Computed values

## cubic diamond (C), germanium–boron complex (GeC–BC), lowest-energy configuration for each charge state
HSE06 results
relaxation volume in charge state 0: 12.1 Å^3
dE_f/dε for biaxial strain in the (001) plane, tension positive, q = 0: -625 meV/%
strain sensitivity of the defect formation energy under [110] uniaxial tensile stress, signed minimum over orientations (q = 0): -350 meV/%
dE_f/dε for uniaxial stress ∥ [110] (ε > 0 in tension, q = 0, max. over orientations): -269 meV/%

## m-ZrO2, selenium-on-oxygen substitution (SeO), charge +2, on the O site with 3 Zr at 2.05 to 2.16 Å, atom: Zr with 6 O at 2.02 to 2.18 Å and 1 Se at 2.96 Å, 2.3 Å from the defect
r2SCAN results
QTAIM atomic charge of Zr in the ground state: 2.62 e
shift in the QTAIM atomic charge of Zr from its value in the defect-free crystal: -0.04 e

## rutile TiO2 with 1 Mg for Ti and 1 W for Ti in 16 formula units, lowest arrangement found, stress-free, space group Fmm2, the ideal rutile cell's axes a ≤ b
LDA results
remark: not checked against measurements; functionals disagree on how polar it is; undoped rutile TiO2 comes out much too soft; includes local shifts around the defects
average Ti polar off-centering along a: 0.000 Å
mean polar displacement Δ_Ti along b: 0.000 Å
site-averaged Ti polar displacement δ_c: 0.002 Å
P_ionic from formal oxidation states: 0.0 μC/cm²

## amorphous multicomponent oxide with In, Ga and Zn cations in a mole ratio of 1:4:1, O atom (bonded to 2 Ga and 1 Zn at 1.85 to 1.87 Å), defect-free quenched configuration #7
r2SCAN with semicore states results
remark: such values missed their lab check; a learned potential made the glass
¹⁷O C_Q: 4.26 MHz

## diamond-cubic Ge [Fd-3m], S on Ge's site next to interstitial F, net spin 1 μB at charge 0 and 0 μB at charge -1
HSE06 results
remark: one charge is never the lowest (negative U); it has rearranged away from the named sites
configuration-coordinate difference ΔQ between the q = 0 and q = -1 equilibrium geometries: 7.00 amu^½ Å
maximum atomic displacement between charge states 0 and -1: 0.85 Å

## amorphous multicomponent oxide with In, Ga and Zn cations in a mole ratio of 3:1:1, O atom (bonded to 2 Ga and 1 Zn; 3.89 Å from the defect) at interstitial H (charge -1; as a hydroxyl; nearest metals Zn at 2.5 Å, Ga at 2.7 Å, In at 2.7 Å, Zn at 2.7 Å and In at 2.9 Å)
HSE06 on r2SCAN geometries results
remark: such values missed their lab check; a learned potential made the glass; it may ionize in a larger cell; metals trap two of the electrons, and in HSE06 such forms are almost never as stable as charge +1
¹⁷O C_Q: 5.98 MHz

## Al(CH3)3* to Al(CH3)2* + CH3* conversion on an acac-precovered Ru(10-15) surface (1.8 acac per nm²), 1.69 nm² cell, acac: acetylacetonate
harmonic transition-state theory on rev-vdW-DF2 results
remark: this method missed its lab check on clean surfaces' barriers; may be too fast, as any rise to the separated fragments isn't counted
decadic logarithm of the forward rate coefficient in s⁻¹ at 200 °C: 12.3
decadic logarithm of the forward rate coefficient in s⁻¹ at 300 °C: 12.4
decadic logarithm of the forward rate coefficient in s⁻¹ at 400 °C: 12.4
log₁₀ of the reaction probability per gas-surface collision at 300 °C, without blocking by the layer: 0.0

## rutile SnO2, antimony–nitrogen complex (SbSn–NO), lowest-energy configuration for each charge state
HSE06 results
remark: not checked against measurements
ΔV_rel (q = +1, E_F = E_V): -0.1 Å^3
relaxation volume for q = +1, E_F at the CBM: 8.7 Å^3

## the reaction Co(CO)3(NO)* → Co(CO)2(NO)* + CO* on Al/Co-terminated CoAl(110) precovered with 3.3 C2H5 per nm², 0.91 nm² cell
harmonic transition-state theory on RPBE//rev-vdW-DF2 results
remark: the saddle has no imaginary mode on a rigid slab; may be too fast, as any rise to the separated fragments isn't counted; further bonds break past the saddle
decadic logarithm of the forward rate coefficient in s⁻¹ at 200 °C: 9.7
decadic logarithm of the forward rate coefficient in s⁻¹ at 300 °C: 10.2
decadic logarithm of the forward rate coefficient in s⁻¹ at 400 °C: 10.5
log₁₀ of the reaction probability per gas-surface collision at 300 °C, without blocking by the layer: -0.7

## bare β-Si3N4(0001), F atom (bonded to Si of the surface; F-surface Si 1.61 Å) of reacted CF4 (split into CF2 (on N) and 2 × F (on Si)), coverage 0.67 per nm²
HSE06 ΔSCF on r2SCAN+rVV10 geometries results
remark: not checked against measurements; the surface is metastable, as it has a lower form; other products may be lower
F 1s BE shift (reference: F attached to C in CF4 vapor): -3.91 eV

## amorphous multicomponent oxide with In, Ga and Zn cations in a mole ratio of 2:1:3, O atom (neighbours Zn at 1.96 Å (which has 5 O), Zn at 2.06 Å (4 O), In at 2.17 Å (5 O), In at 2.31 Å (5 O)), defect-free quenched configuration #7
LAK ΔSCF on r2SCAN geometries results
remark: not checked against measurements; a learned potential made the glass
oxygen 1s core-level binding energy minus its mean value in the film without defects: 0.19 eV

## monoclinic HfO2, tantalum–barium complex (TaHf–BaHf), N↑ − N↓ equivalent to 1 μB at q = 0 and 0 μB at q = -1, higher-lying local minimum at q = -1
r2SCAN results
remark: one charge is never the lowest (negative U); from an extrapolated curve; such barriers missed their lab check, and real ones can be far lower
Marcus barrier for electron capture in charge state 0: 1.49 eV

## clean Si(001)-(2×1) surface, reaction Bi (second layer) + Si (top layer) → Bi (top layer) + Si (second layer) (direct exchange between the top two layers; the two bonded atoms swap places directly, with no adatom or vacancy to help), slab model with a 2.36 nm² lateral cell
HSE06-D3(BJ)//r2SCAN+rVV10 results
remark: not checked against measurements; its electronic state is in doubt
reaction barrier starting from an intermediate, E_act: 0.84 eV
ΔE‡_rev, largest rise from a minimum to a saddle: 2.11 eV

## reaction of adsorbed NiCl2 with adsorbed hydrogen to form adsorbed NiCl and adsorbed HCl on Ni/Si-terminated NiSi(111) carrying 2.6 preadsorbed H atoms per nm², slab area 1.16 × 10⁻¹⁴ cm² per cell
optB88-vdW//rev-vdW-DF2 results
remark: the same calculation in rev-vdW-DF2 missed its lab check on clean surfaces' barriers; the layer rearranges into a higher form than its reference, and a lower one may exist; the clean surface's value is doubtful; the barrier may be too low, as DFT didn't follow the whole path
E_TS(covered) − E_TS(clean), both relative to the gas phase: 0.55 eV

## the reaction Rh(MeCp)* + O* → Rh(cyclo[C(CH2)CHCHCHCH])* + OH* on Rh(111)
harmonic transition-state theory on rev-vdW-DF2 results
remark: this method missed its lab check on barriers; an adsorbate's ring lies on the surface, and has nearly left its metal; the barrier may be too low, as DFT didn't follow the whole path
common logarithm of the rate constant of the back reaction in s⁻¹ per site, at 300 °C and unit coverages: 4.8

## AlH(CH3)2* → Al(CH3)2* + H* on Al/Sc-terminated Al3Sc(111) with 2.5 Me-amd per nm², 2.03 nm² cell, Me-amd: N,N'-dimethylacetamidinate
r2SCAN+rVV10//rev-vdW-DF2 results
remark: the same calculation in rev-vdW-DF2 missed its lab check on clean surfaces' barriers
E_a from the adsorbed reactant: 0.03 eV
activation energy of the reverse reaction from the separately adsorbed products: 0.34 eV
apparent activation barrier, referenced to the gas-phase reactant: -1.87 eV